GaLiSi2N4 (I-42m) by r2SCAN => formation energy -1.1 eV per atom
vaterite-type YBO3 (C2/c) by r2SCAN => formation energy -3.4 eV per atom
Sc2CBr2 (R-3m) by r2SCAN+rVV10 => formation energy -1.5 eV per atom
ScSrB3O7 (Cmme) by r2SCAN => formation energy -3.0 eV per atom
zirconium tantalum boride (ZrTa4B10) (R-3m) by r2SCAN => formation energy -0.8 eV per atom
intermetallic Mg2Rh (I4/mmm) by r2SCAN => formation energy -0.4 eV per atom
Ba5Cl2F8 (R3m) by r2SCAN => formation energy -3.9 eV per atom
KH4F5 (I41/a) by r2SCAN+rVV10 => formation energy -2.0 eV per atom